DFT results

formula  symmetry  method  longitudinal sound speed in the polycrystalline material [km s⁻¹]  aggregate shear-wave velocity VS [km s⁻¹]  θD from elastic constants [K]
TiTa4Mo  F-43m  PET-OMat-S (machine-learned potential)  4.377  2.104  265.9